DFT results

Formula & Symmetry & Theory & Reaction energy for Sb(s) loss [eV per Sb atom] \\
\hline
KSnSb & P63mc & r²SCAN & 0.54 \\